amorphous HfO2, reaction Hf-O + HCl → Hf-Cl + H-O of one molecule with one Hf-O bond, at one 1.92 Å bond picked for a low transition state and for a low product, with the attacked Hf bonded to 7 O, and the leaving O to 2 Hf at an angle of 113° to the bond, before the molecule comes; r2SCAN+rVV10 (remark: a learned potential made the glass); Bader effective charge of the Hf being attacked: 2.59 e; Bader charge q(O) of the leaving atom: -1.23 e